Calculated properties

DFT-PBEsol run on HfNb2Si2, thin film exposing the (100) face, ca. 10 Å thick, in the ordered crystal's own setting, outermost Nb sites occupied by Ta finished: density of states within about 0.2 eV of the Fermi level = 0.694 states/eV per atom
optPBE-vdW run on LaIn3Bi2(0 0 1) slab [C2/c], 18.4 Å thick film finished: density of states within about 0.2 eV of the Fermi level = 0.450 states/eV per atom
HISS run on Sc2ZnGa(1 1 0) slab [Fm-3m], 9.3 Å thick film finished: density of states within about 0.2 eV of the Fermi level = 0.587 states/eV per atom
HSEsol run on Nb2Mo3 [R-3m] finished: density of states within about 0.2 eV of the Fermi level = 0.428 states/eV per atom
DFT-PBEsol run on ZrInSn2(1 1 0) slab [P4/mmm], 10.9 Å thick film finished: density of states within about 0.2 eV of the Fermi level = 0.567 states/eV per atom
DFT-PBEsol run on YCo2Ga2(1 0 0) slab [I4/mmm], 8.0 Å thick film finished: density of states within about 0.2 eV of the Fermi level = 1.137 states/eV per atom
r²SCAN-L run on Ta4Al5 [I4/mmm] finished: density of states within about 0.2 eV of the Fermi level = 0.356 states/eV per atom
DFT-PBEsol run on LaZnSi(11-20) slab [P6_3/mmc], 6.3 Å thick film finished: density of states within about 0.2 eV of the Fermi level = 0.656 states/eV per atom
r²SCAN+D3(BJ)-ATM run on Pd2CuAl [I4/mmm], (100) surface, 10.0 Å film finished: density of states within about 0.2 eV of the Fermi level = 0.356 states/eV per atom
DFT-PBEsol run on Hf4AlP(1 0 0) slab [I422], 9.8 Å thick film finished: density of states within about 0.2 eV of the Fermi level = 0.669 states/eV per atom
DFT-r2SCAN run on Ca3ZrPd4 [P4/mmm], (110) surface, 9.6 Å film (remark: doubtful) finished: density of states within about 0.2 eV of the Fermi level = 0.529 states/eV per atom
rev-vdW-DF2 run on ScPtGaAl, thin film exposing the (110) face, film thickness ~12 Å, plane indexed on the ordered lattice finished: density of states within about 0.2 eV of the Fermi level = 0.532 states/eV per atom
OFR2 run on Mg4NbRh5(1 0 1) slab [P4/mmm], 12.2 Å thick film finished: density of states within about 0.2 eV of the Fermi level = 0.629 states/eV per atom
DFT-r2SCAN run on TaCo5 [Cmmm] finished: density of states within about 0.2 eV of the Fermi level = 0.624 states/eV per atom, spin polarisation near the Fermi level = -62.78 %, largest spin moment on one atom = 1.750 μB
HSEsol run on Rh4Ni(1 1 0) slab [I4/m], 12.5 Å thick film finished: density of states within about 0.2 eV of the Fermi level = 1.022 states/eV per atom
BEEF-vdW run on LaAg2Zn, (11-20) film, about 11 Å thick (on the ordered crystal's own axes), with Au for the outermost Ag finished: density of states within about 0.2 eV of the Fermi level = 0.772 states/eV per atom
vdW-DF3-opt2 run on IrPd5 [P-6m2], (11-20) surface, 5.5 Å film finished: density of states within about 0.2 eV of the Fermi level = 2.034 states/eV per atom
DFT (LDA) run on Sc5GeTe4(1 1 0) slab [I4/m], 12.9 Å thick film finished: density of states within about 0.2 eV of the Fermi level = 0.682 states/eV per atom
r²SCAN+SOC run on fluorite-type PtSn2(1 1 0) slab [Fm-3m], 9.1 Å thick film finished: density of states within about 0.2 eV of the Fermi level = 0.316 states/eV per atom
DFT (LDA) run on HfVS2Te2 [P2/m], free-standing 2D crystal, 2-layer slab finished: density of states within about 0.2 eV of the Fermi level = 0.679 states/eV per atom, spin polarisation near the Fermi level = 57.55 %, largest spin moment on one atom = 1.056 μB
DFT (LDA) run on Y6GaTe5 [C2/m], (010) surface, 19.2 Å film finished: density of states within about 0.2 eV of the Fermi level = 0.568 states/eV per atom
DFT-r2SCAN run on SrAu2In [P63/mmc], (10-10) surface, 12.4 Å film finished: density of states within about 0.2 eV of the Fermi level = 0.461 states/eV per atom
DFT-HSE06 run on CoPt5Ni4 [P4/mmm], (110) surface, 3.8 Å film finished: density of states within about 0.2 eV of the Fermi level = 0.358 states/eV per atom, spin polarisation near the Fermi level = -22.37 %, largest spin moment on one atom = 2.480 μB
SOGGA run on CaIrFeGe2(1 0 0) slab [I-4m2], 8.1 Å thick film finished: density of states within about 0.2 eV of the Fermi level = 0.765 states/eV per atom, spin polarisation near the Fermi level = -27.87 %, largest spin moment on one atom = 2.247 μB